interstitial oxygen in amorphous indium gallium zinc oxide (In:Ga:Zn = 4:1:1), at a site where it rests at charge 0 as a peroxide ion, with O bonded to Zn at 2.04 Å, In at 2.20 Å, In at 2.46 Å, and O bonded to In at 2.10 Å, In at 2.35 Å | HSE06 (relaxed in HSE06) (remark: a learned potential made the glass; not checked against measurements, and a related check on crystals missed; one site in one model) | correlation energy U including structural relaxation -0.93 eV
molecule of O₂ occupying an interstice in an amorphous oxide of In and Ga in the atomic ratio 1:1, at a site beside a void where it rests at charge 0 as a triplet O2 molecule, with O bonded to no metal, and O bonded to no metal | DFT-HSE06 (remark: a learned potential made the glass; not checked against measurements, and a related check on crystals missed; one site in one model) | correlation energy U including structural relaxation 0.59 eV
interstitial H near the interface of monoclinic HfO2(001) on amorphous SiO2, 4.7 Å into the monoclinic HfO2 from interface 1, bonded to 1 O at charge +1, bonded to 3 Hf at charge -1 | DFT-HSE06 (remark: one site in one model; the H stays a proton, with its electrons on the stack's own atoms; this method missed its lab check) | effective correlation energy U (negative for negative-U behavior), charge state 0 -2.59 eV
interstitial O₂ in a-InGaZnO with In:Ga:Zn = 1:2:1, at a site beside a void where it rests at charge 0 as a triplet O2 molecule, with O bonded to no metal, and O bonded to Zn at 2.32 Å | HSE06 (relaxed in HSE06) (remark: a learned potential made the glass; not checked against measurements, and a related check on crystals missed; one site in one model) | correlation energy U including structural relaxation 0.44 eV
near-interfacial H_i defect in the SiO₂-on-4H-SiC(1-100) structure, 0.1 Å into the 4H-SiC from interface 1, bonded to 1 O at charge +1, bonded to 1 O at charge -1 | TASK (remark: one site in one model; the H stays a proton, with its electrons on the stack's own atoms; its depth differs with its charge; the same calculation in HSE06 missed its lab check) | effective correlation energy U (negative for negative-U behavior), charge state 0 0.57 eV
O_i point defect near the interface of a-SiO₂ on a-InGaZnO₄, 1.6 Å into the amorphous SiO2 from interface 2, bonded to 2 O at charge +2, bonded to 2 Si at charge -2 | DFT-HSE06 (remark: one site in one model; the defect moves or rebonds away from this site; not converged with the cell's size; this method missed its lab check) | effective correlation energy U (negative for negative-U behavior), charge state -1 -0.60 eV
an interstitial O2 molecule in amorphous In-Ga-Zn oxide (In:Ga:Zn = 3:2:1), at a site beside a void where it rests at charge 0 as a triplet O2 molecule, with O bonded to In at 2.50 Å, and O bonded to no metal | DD-PBE0 (remark: a learned potential made the glass; not checked against measurements, and a related check on crystals missed; one site in one model) | correlation energy U including structural relaxation 0.67 eV
molecule of O₂ occupying an interstice in an amorphous oxide of Ga and Zn in the atomic ratio 2:1, at a site beside a void where it rests at charge 0 as a triplet O2 molecule, with O bonded to Zn at 2.34 Å, and O bonded to no metal | DFT-HSE06 (remark: a learned potential made the glass; not checked against measurements, and a related check on crystals missed; one site in one model; includes a lasting rearrangement of the glass) | correlation energy U including structural relaxation 0.50 eV
Si dangling bond (backed by three N) near the interface of SiO2 on Si3N4, 2.0 Å into the amorphous Si3N4 from interface 1 | HISS (remark: one site in one model; the same calculation in HSE06 missed its lab check) | effective correlation energy U (negative for negative-U behavior), charge state 0 1.90 eV
V_As near the interface of Al₂O₃ with cation-terminated In₀.₅Ga₀.₅As(001), 7.9 Å into the In0.5Ga0.5As from interface 2, the lower cation-terminated (001) face of In0.5Ga0.5As against Al2O3, at a site bonded to 2 Ga + 2 In | TASK (remark: one site in one model; includes a wider rearrangement of the stack; the same calculation in HSE06 missed its lab check) | effective correlation energy U (negative for negative-U behavior), charge state -1 0.43 eV
interstitial O in non-crystalline Ga-Zn oxide of metal ratio Ga:Zn = 5:1, at a site where it rests at charge 0 as a peroxide ion, with O bonded to Ga at 1.94 Å, Ga at 2.03 Å, and O bonded to Ga at 1.91 Å, Ga at 2.08 Å | DD-PBE0 (remark: a learned potential made the glass; not checked against measurements, and a related check on crystals missed; a single hole may be bound too weakly; one site in one model; a lower form of another sort isn't counted) | correlation energy U including structural relaxation -1.02 eV
N_O defect in a-In-Ga-Zn-O with a cation ratio of In:Ga:Zn = 2:3:1, at an O site originally bonded to Ga at 1.84 Å, Ga at 1.87 Å, In at 2.07 Å | HSE06 (relaxed in HSE06) (remark: a learned potential made the glass; not checked against measurements, and a related check on crystals missed; one site in one model; the glass itself moved as HSE06 relaxed it) | correlation energy U including structural relaxation 0.61 eV
H_i point defect near the interface of a-Al₂O₃ on a-InGaZn₄O₇, 3.9 Å into the amorphous InGaZn4O7 from interface 2, bonded to 1 O at charge +1, bonded to 1 In + 1 Zn at charge -1 | DFT-HSE06 (remark: one site in one model; includes a wider rearrangement of the stack; its depth differs with its charge; this method missed its lab check) | effective correlation energy U (negative for negative-U behavior), charge state 0 -3.64 eV
vacant Si site near the boundary between Si₃N₄ and a Si(001) substrate, 9.3 Å into the Si from interface 2, at a site bonded to 4 Si | HISS (remark: one site in one model; a nearby site is lower; a lower state of another sort isn't counted; the defect moves or rebonds away from this site; the same calculation in HSE06 missed its lab check) | effective correlation energy U (negative for negative-U behavior), charge state 0 0.35 eV | effective correlation energy U (negative for negative-U behavior), charge state -1 0.43 eV
oxygen interstitial in a-Ga₂O₃, at a site where it rests at charge 0 as a peroxide ion, with O bonded to Ga at 1.95 Å, Ga at 1.97 Å, and O bonded to Ga at 1.91 Å, Ga at 2.03 Å | DFT-r2SCAN (remark: a learned potential made the glass; not checked against measurements, and a related check on crystals missed; a single hole may be bound too weakly; one site in one model) | correlation energy U including structural relaxation -0.09 eV
N_O defect in a-In-Ga-Zn-O with a cation ratio of In:Ga:Zn = 3:1:1, at an O site originally bonded to Zn at 1.96 Å, Zn at 2.06 Å, In at 2.08 Å, Zn at 2.14 Å | HISS (remark: a learned potential made the glass; not checked against measurements, and a related check on crystals missed; a single hole may be bound too weakly; one site in one model) | correlation energy U including structural relaxation 0.73 eV
interstitial oxygen in amorphous indium gallium zinc oxide (In:Ga:Zn = 1:1:2), at a site where it rests at charge 0 as a peroxide ion, with O bonded to Ga at 1.93 Å, In at 2.19 Å, and O bonded to In at 2.07 Å, Zn at 2.20 Å | DFT-r2SCAN (remark: a learned potential made the glass; not checked against measurements, and a related check on crystals missed; a single hole may be bound too weakly; one site in one model) | correlation energy U including structural relaxation -0.08 eV
Si vacancy near the interface of coherently strained Si₀.₇₅Ge₀.₂₅ on a Si(001) substrate, 3.4 Å into the Si0.75Ge0.25 from interface 1, at a site bonded to 4 Si | DFT-r2SCAN (remark: one site in one model; a nearby site is lower; a lower state of another sort isn't counted; the same calculation in HSE06 missed its lab check) | effective correlation energy U (negative for negative-U behavior), charge state +1 0.03 eV | effective correlation energy U (negative for negative-U behavior), charge state 0 0.65 eV | effective correlation energy U (negative for negative-U behavior), charge state -1 -0.49 eV
interstitial O₂ in a-InGaZnO with In:Ga:Zn = 1:3:6, at a site beside a void where it rests at charge 0 as a triplet O2 molecule, with O bonded to no metal, and O bonded to no metal | DFT-r2SCAN (remark: a learned potential made the glass; not checked against measurements, and a related check on crystals missed; one site in one model) | correlation energy U including structural relaxation -0.22 eV
substitutional nitrogen impurity (N_O) in an amorphous oxide of Ga and Zn in the atomic ratio 1:5, at an O site originally bonded to Zn at 1.88 Å, Zn at 1.90 Å, Ga at 1.98 Å | DFT-HSE06 (remark: a learned potential made the glass; not checked against measurements, and a related check on crystals missed; a single hole may be bound too weakly; one site in one model; includes a lasting rearrangement of the glass) | correlation energy U including structural relaxation -0.29 eV
interstitial O in non-crystalline In-Ga oxide of metal ratio In:Ga = 3:1, at a site where it rests at charge 0 as a peroxide ion, with O bonded to Ga at 2.03 Å, Ga at 2.03 Å, In at 2.22 Å, and O bonded to In at 2.25 Å, In at 2.29 Å | HISS (remark: a learned potential made the glass; not checked against measurements, and a related check on crystals missed; a single hole may be bound too weakly; one site in one model) | correlation energy U including structural relaxation -1.36 eV
self-trapped holes (a peroxide at charge +2) in amorphous In-Ga-Zn oxide (In:Ga:Zn = 2:1:2), on atoms within a few Å of an O site at the top of the valence band, originally bonded to In at 2.06 Å, In at 2.08 Å, Zn at 2.09 Å, Zn at 2.20 Å | DFT-r2SCAN (remark: a learned potential made the glass; not checked against measurements, and a related check on crystals missed; a single hole may be bound too weakly; one site in one model; a lower form of another sort isn't counted; the holes would rather be in the valence band) | correlation energy U including structural relaxation 0.19 eV
N_O in low-density a-InGaZnO₄ (5.24 g/cm³), at an O site originally bonded to Ga at 1.82 Å, Zn at 1.90 Å, In at 2.11 Å | HISS (remark: a learned potential made the glass; not checked against measurements, and a related check on crystals missed; a single hole may be bound too weakly; one site in one model; includes a lasting rearrangement of the glass) | correlation energy U including structural relaxation 0.97 eV
N_O defect in a-In-Ga-Zn-O with a cation ratio of In:Ga:Zn = 3:1:2, at an O site originally bonded to In at 2.08 Å, In at 2.09 Å, In at 2.12 Å | DD-PBE0 (remark: a learned potential made the glass; not checked against measurements, and a related check on crystals missed; a single hole may be bound too weakly; one site in one model) | correlation energy U including structural relaxation 0.77 eV